Calculated properties

1. monoclinic HfO2 (P2_1/c, No. 14), La–F defect pair (LaHf–FO), charge -1, spin 1/2, on the O site with 3 Hf at a mean 2.08 Å, about C1 symmetry, nucleus: Hf with 7 O at 2.04 to 2.25 Å, 5.62 Å from the atom with the most spin: r2SCAN on HSE06 geometries (remark: hardly checked against measurements for such a metal; this charge is never the stable one; the orbital term is left out, and may be large; the isotropic part lacks core polarization) ¹⁷⁷Hf isotropic hyperfine parameter a_iso 15.4 MHz, ¹⁷⁷Hf anisotropic hyperfine parameter b (A∥ = a + 2b) -0.41 MHz